DFT results

DD-PBE0 gives Al5P2AsN2 (I-4m2) a theoretical E_g (direct) of 2.548 eV. PBEsol gives brownmillerite Sr2In2O5 (Ima2, No. 46) (uniaxial strain ε = +0.8% along [100]) a theoretical E_g (direct) of 0.971 eV.